Rh4Al(110) surface (I4/m, No. 87), 4.2 Å thick film by HSE -> electron work function 4.47 eV